Calculated properties

Al(N(CH3)2)3I adsorbed on Al/Cu-terminated η2-CuAl(001) (axes b < c < a)
functional: r²SCAN+rVV10//rev-vdW-DF2
remark: the same calculation in rev-vdW-DF2 missed its lab check
formation energy with Al(s), CH4(g), NH3(g), HI(g) and H2(g) as reference species: 0.38 eV

ring fragment cyclo[C(CH3)(SiH)CHCHCHCH] on Si-terminated ZrSi2(021), axes c < a < b
functional: RPBE//rev-vdW-DF2
remark: the same calculation in rev-vdW-DF2 missed its lab check
formation energy referenced to gas-phase CH4, SiH4 and H2: 7.42 eV

CF2C(O)CC(CF3)O adsorbed on Al/Cu-terminated θ-CuAl2(101)
functional: optB88-vdW//rev-vdW-DF2
remark: the same calculation in rev-vdW-DF2 missed its lab check
formation energy (gas-phase reference states: H2O, CH4, HF, H2): 7.92 eV

Ru(CO) adsorbed on O-precovered (16.7 nm⁻²) Al-terminated RuAl(100), supercell area of 1.07 nm²
functional: rev-vdW-DF2
remark: this method missed its lab check on clean surfaces; the surface itself rearranges; the layer rearranges into a lower form than its reference; the layer has a lower arrangement that the search missed
formation energy w.r.t. Ru(s) + CH4(g) + H2O(g) + H2(g): 3.04 eV

oxygen interstitial (O_i) in the vicinity of the SiO2–4H-SiC(11-20) interface, 0.8 Å deep in a-SiO2 from interface 1, 2 Si bonded in charge state 0, 2 Si bonded in charge state -2, EF = VBM of 4H-SiC, O2-molecule chemical potential
functional: r2SCAN
remark: one site in one model; the defect moves or rebonds away from this site; not checked against measurements
E_f (q = 0): -0.98 eV

near-interface N_O in an a-HfO2/a-InGaZn4O7 stack, 4.0 Å into the amorphous InGaZn4O7 from interface 2, at a site bonded to 1 Ga + 2 Zn, Fermi level at the VBM of amorphous InGaZn4O7, against N2 molecules and O2 molecules
functional: r2SCAN
remark: one site in one model; not converged with the cell's size; not checked against measurements
E_f (q = +2): 2.47 eV
E_f (q = -1): 5.74 eV

V_O near the a-SiO2/1L-MoS2 interface, 2-coordinate site (bonded to Si) in a-SiO2, 6.5 Å away from interface 2, electron chemical potential at the single-layer MoS2 VBM, O2 molecules as reservoir
functional: r²SCAN+rVV10
remark: one site in one model; not checked against measurements
E_f (q = 0): 5.50 eV

near-interface Si_Ga in an a-Al2O3/a-InGaZnO4 stack, 0.3 Å into the amorphous InGaZnO4 from interface 2, at a site bonded to 5 O, Fermi level at the VBM of amorphous InGaZnO4, against Si and α-Ga
functional: r2SCAN
remark: one site in one model; not converged with the cell's size; not checked against measurements
E_f (q = +2): -3.96 eV